Simulation summary

CuO₅SrTe (C2/c) by r2SCAN → NN Cu–O separation 1.92 Å, NN Te–O separation 1.92 Å, NN Sr–O separation 2.50 Å
CaSeTeY (R3m) by r2SCAN+rVV10 → NN Y–Se separation 2.91 Å, NN Ca–Se separation 2.93 Å, NN Y–Te separation 3.07 Å